First-principles data

PW91 gives ScVB4 (Pmmm) a mean density of states in a window of roughly ±0.2 eV centred on E_F of 0.204 states/eV per atom.
DFT (r2SCAN) predicts that Y2ScGaN4 (R-3m) has a bulk modulus B_0 of 187 GPa.
DFT (PBE) gives Y2ScAlO6 (P-6m2) a calculated smallest direct gap of 3.136 eV.
PBE+U gives Eu3BiSb5 (P2_1/m) a cell parameter a of 11.30 Å, a b lattice parameter of 4.383 Å, a lattice constant c of 11.51 Å and a conventional-cell β of 101.2 °.
PBE+D3(BJ) predicts that Pt4S3Se5 (P3m1) has a formation energy per atom of -0.40 eV/atom.
SevenNet-0+D3(BJ) (machine-learned potential) gives Na2HgGeO4 (Pmm2) an atomic volume of 12.0 Å³/atom.
GFN1-xTB (tight binding) gives IrNi3Si4 (Pm) (remark: doubtful: it relaxed to a cell whose proportions differ from the given one's by over 8%; without LO-TO splitting) a highest Γ-point phonon frequency of 341 1/cm.
LAK gives YLuO3 (P3m1) (-1.5% (0001) biaxial strain) an atomic volume of 13.3 Å³/atom.